Formula	Symmetry	System	Method	Work function Φ [eV]
CdAu2Li	I-4m2	(110) surface plane	r²SCAN	3.9
BiTi3	Cmcm	(130) surface plane	r²SCAN	3.6